Computed values

| crystal | space group | case | functional | remark | result |
|---|---|---|---|---|---|
| cubic Ga4PN3 | Pm-3m | - | RPA@r2SCAN | doubtful: the cell and its end members may not have kept one structure | energy of mixing ΔE_mix (reference states: GaN and GaP, both in space group Fm-3m) 413.1 meV per atom |
| rhombohedral Na2MgHgF6 | R3 | +1% strain along [1-100], no Poisson relaxation | PBEsol | - | computed band-gap energy 2.9 eV |